Computed values

We ran HSE06 on lanthanum indium oxide in P6₃/mmc (-1% uniaxial strain along [11-20]) and found that its calculated E_g is 3.67 eV.

We ran BLYP on TiAuZn₂ in P4/mmm and found that its volume per atom is 16.5 Å³ per atom.

When RhPt in P4/mmm is calculated with OFR2, the ΔH_f is -0.01 eV atom⁻¹.

As measured, unstrained CdSnO3 (ilmenite, R-3) has a band gap of 3.07 eV. When ilmenite cadmium metastannate in R3̄ (+2.4% biaxial strain in the (10-10) plane, other dimensions held) is calculated with optB88-vdW, the calculated lowest direct band-gap energy E_dir is 1.049 eV.